formula; symmetry; system; functional; remark; result
LiMgInO3; Imm2; N substituting for O (site 3 of 3), 1 in 15; WC; -; calculated occupied-unoccupied gap 0.400 eV
ScGa4Al3N8; Cm; neutral Ga-on-Al antisite (site 2 of 3), 32-atom cell, from the pure elements; SCAN+rVV10; doubtful: it includes the strain energy of another functional's geometry; formation enthalpy 2.10 eV
Ir2Rh; Immm; (001) surface, 4.0 Å film; LDA; doubtful: it includes the strain energy of another functional's geometry; surface energy 3.95 J/m2
Cu2InGaSe2Te2(100) surface; #5; 8.8-Å-thick slab; r²SCAN; -; surface energy 0.65 J/m2